{"formula": "clean Ru(0001) surface", "case": "surface Ru atom (bonded to 9 Ru, and to S of the adsorbate; 0.2 Å above the adsorbate-free surface's top heavy atom) beside reacted SF6 (split into F3S (on Ru) and 3 × F (on Ru)), coverage 0.99 per nm²", "xc": "r2SCAN+rVV10", "remark": "other products may be lower", "shortest bond length Ru-Ru [Å]": 2.74, "longest bond length Ru-Ru [Å]": 2.77, "bond length Ru-S (to the adsorbate) [Å]": 2.01}